2H-SiC(10-10) surface, 13.3 Å film, hydrogen-capped by HSE06 => computed band gap 3.54 eV; vs measured: bulk SiC (2H, P63mc): band gap 3.3 eV
NbC(10-10) surface [P6<sub>3</sub>/mmc, No. 194], 12.8 Å film by LDA => work function 4.01 eV; vs measured: NbC (Fm-3m): work function 4.02 eV (298 K)